DFT results

Within r²SCAN, a Ga atom (bonded to 4 O; 3.60 Å from the defect) at interstitial H (charge -1; as H on metal; nearest metals Ga at 1.7 Å, In at 1.8 Å, Ga at 2.3 Å, In at 2.8 Å and Ga at 3.6 Å) in amorphous InGaO_x (In/Ga = 1/5) (remark: such values missed their lab check; a learned potential made the glass; usually not the lowest form at this charge; the sign means little, as η is near 1) is found to have a C_Q(⁷¹Ga) of 21.1 MHz and a η (EFG) of 0.93. Within HSE06 on r²SCAN geometries, a Ga atom (bonded to 5 O; 3.96 Å from the defect) at an O vacancy (charge 0; the missing O was bonded to 3 Ga; nearest metals Ga at 1.2 Å, Ga at 1.7 Å, Ga at 2.6 Å, Ga at 3.1 Å and Ga at 3.1 Å) in amorphous Ga-Zn oxide (Ga:Zn = 5:1) (remark: such values missed their lab check; a learned potential made the glass; includes a lasting rearrangement of the glass) is found to have a C_Q(⁷¹Ga) of -19.3 MHz. A Ga atom (bonded to 4 O at 1.84 to 1.93 Å) in Ga2O3 (amorphous) (defect-free, quenched sample 5) was studied in r²SCAN (remark: such values missed their lab check; a learned potential made the glass), where its C_Q(⁷¹Ga) equals -16.1 MHz and its η (EFG) equals 0.71. A Ga atom (bonded to 6 O; 3.71 Å from the defect) at an O vacancy (charge +2; the missing O was bonded to 1 In and 2 Ga; nearest metals Ga at 1.7 Å, Ga at 2.0 Å, In at 2.5 Å, Ga at 3.0 Å and Ga at 3.0 Å) in amorphous InGaO_x (In/Ga = 1/2) was studied in HSE06 on r²SCAN geometries (remark: such values missed their lab check; a learned potential made the glass), where its C_Q(⁷¹Ga) equals -12.4 MHz. Within HSE06 on r²SCAN geometries, a Ga atom (bonded to 4 O; 3.06 Å from the defect) at interstitial H (charge -1; as H on metal; nearest metals Ga at 1.5 Å, Zn at 2.8 Å, Zn at 2.9 Å, Ga at 3.1 Å and Ga at 3.2 Å) in amorphous Ga-Zn oxide (Ga:Zn = 1:1) (remark: such values missed their lab check; a learned potential made the glass; usually not the lowest form at this charge) is found to have a C_Q(⁷¹Ga) of -21.8 MHz. A Ga atom (bonded to 4 O at 1.82 to 1.90 Å) (the higher in coupling of 2 such) in a-In–Ga–Zn–O with cation ratio In:Ga:Zn = 1:4:1 (defect-free, quenched sample 7) was studied in r²SCAN (remark: such values missed their lab check; a learned potential made the glass), where its C_Q(⁷¹Ga) equals 12.2 MHz and its η (EFG) equals 0.83. A Ga atom (bonded to 5 O; 3.46 Å from the defect) at an O vacancy with one H 2.4 Å away (charge -1; as H on metal; the missing O was bonded to 1 In, 1 Ga and 2 Zn; the metals nearest to the vacant site are In at 1.7 Å, In at 1.9 Å, Ga at 2.5 Å, In at 2.5 Å and In at 3.4 Å) in a-In–Ga–Zn–O with cation ratio In:Ga:Zn = 3:2:1 was studied in r²SCAN (remark: such values missed their lab check; a learned potential made the glass; it may ionize in a larger cell; metals trap two of the electrons, and in HSE06 such forms are almost never as stable as charge +1), where its C_Q(⁷¹Ga) equals 14.1 MHz and its η (EFG) equals 0.18.